Calculated properties

Compound  Symmetry  Theory  Bulk elastic modulus [GPa]
K2NiF5 (potassium nickel fluoride)  P212121  r²SCAN+U  40